Simulation summary

Task: estimate the r²SCAN result for Ta8WMo2 [C2/m].
Answer: real part of the dielectric constant at a wavelength of 633 nm -0.08 and ε2 at 633 nm 19

Q: What does r²SCAN give for Mg4CuGa [C2/c]?
A: The real part of the dielectric constant at a wavelength of 633 nm is -24 and the ε2 at 633 nm is 23.

Task: estimate the r²SCAN result for orthorhombic Mo5W [Cmmm].
Answer: real part of the dielectric constant at a wavelength of 633 nm 4.2 and ε2 at 633 nm 31

Q: What does r²SCAN give for orthorhombic Al2RuSc5 [Pbam]?
A: The real part of the dielectric constant at a wavelength of 633 nm is -1.2 and the ε2 at 633 nm is 19.

Task: estimate the r²SCAN result for tetragonal Ag4Se5Te [I4/m].
Answer: real part of the dielectric constant at a wavelength of 633 nm 3.4 and ε2 at 633 nm 20

Q: What does r²SCAN give for Mn2TaGa [P4/mmm]?
A: The real part of the dielectric constant at a wavelength of 633 nm is 9.7 and the ε2 at 633 nm is 21.

Task: estimate the r²SCAN result for orthorhombic Pt5Sn2Y [Immm].
Answer: real part of the dielectric constant at a wavelength of 633 nm -0.13 and ε2 at 633 nm 19

Task: estimate the r²SCAN result for Ba2NiCuAs2 [P-6m2].
Answer: real part of the dielectric constant at a wavelength of 633 nm 6.4 and ε2 at 633 nm 7.6

Task: estimate the r²SCAN result for orthorhombic Pt3Rh3Sn2 [Pmmm].
Answer: real part of the dielectric constant at a wavelength of 633 nm -1.6 and ε2 at 633 nm 40

Task: estimate the r2SCAN+rVV10 result for tetragonal Bi5GaSr2 [I4mm].
Answer: real part of the dielectric constant at a wavelength of 633 nm -15 and ε2 at 633 nm 21

Q: What does r²SCAN give for MgNiRuSn [F-43m]?
A: The real part of the dielectric constant at a wavelength of 633 nm is -2.8 and the ε2 at 633 nm is 14.

Task: estimate the r²SCAN result for tetragonal Al4GaRhSc [P4/mmm].
Answer: real part of the dielectric constant at a wavelength of 633 nm 4.4 and ε2 at 633 nm 21

Q: What does r²SCAN give for orthorhombic AuGeMg2 [Pmmn]?
A: The real part of the dielectric constant at a wavelength of 633 nm is -25 and the ε2 at 633 nm is 18.

Task: estimate the r²SCAN result for HfAu2Zn3 [P6/mmm].
Answer: real part of the dielectric constant at a wavelength of 633 nm -3.0 and ε2 at 633 nm 16

Task: estimate the r²SCAN result for tetragonal HfIr4Zn2Zr [P4/mmm].
Answer: real part of the dielectric constant at a wavelength of 633 nm -8.1 and ε2 at 633 nm 25

Task: estimate the r²SCAN result for orthorhombic Cu5La2Ni5 [Pmmm].
Answer: real part of the dielectric constant at a wavelength of 633 nm -7.9 and ε2 at 633 nm 20

Q: What does r²SCAN give for hexagonal CuGa3Ge2La3 [P-62m]?
A: The real part of the dielectric constant at a wavelength of 633 nm is 7.5 and the ε2 at 633 nm is 34.

Task: estimate the r²SCAN result for Ca2La6CoRu [Fm-3m].
Answer: real part of the dielectric constant at a wavelength of 633 nm -1.5 and ε2 at 633 nm 14

Q: What does r²SCAN give for rhombohedral Al8LaY3 [R3m]?
A: The real part of the dielectric constant at a wavelength of 633 nm is -2.1 and the ε2 at 633 nm is 32.

Task: estimate the r²SCAN result for trigonal CNSi2V4 [P-3m1].
Answer: real part of the dielectric constant at a wavelength of 633 nm -1.6 and ε2 at 633 nm 19

Task: estimate the r²SCAN result for orthorhombic Ca3Cu2In9 [Immm].
Answer: real part of the dielectric constant at a wavelength of 633 nm -3.6 and ε2 at 633 nm 26

Task: estimate the r²SCAN result for tetragonal Pd6SrZr [P4/mmm].
Answer: real part of the dielectric constant at a wavelength of 633 nm 18 and ε2 at 633 nm 27

Task: estimate the r²SCAN result for tetragonal CuGaY2 [P4/mmm].
Answer: real part of the dielectric constant at a wavelength of 633 nm -2.5 and ε2 at 633 nm 19

Task: estimate the r²SCAN result for hexagonal Ga3Mg3Rh2Ru [P-62m].
Answer: real part of the dielectric constant at a wavelength of 633 nm -3.7 and ε2 at 633 nm 17